First-principles data

A surface Si atom (bonded to 4 Si, and to S of the adsorbate; level with the adsorbate-free surface's top heavy atom) beside intact adsorbed EtSH on bare silicon (111) in the adatom and rest-atom (2×2) reconstruction (surface concentration Γ = 0.65 nm⁻²) was studied in r2SCAN+rVV10 (remark: the real surface's full reconstruction is left out; at best metastable, as a reacted form is lower), where its shortest bond length Si-Si equals 2.44 Å, its longest bond length Si-Si equals 2.48 Å and its bond length Si-S (to the adsorbate) equals 2.49 Å.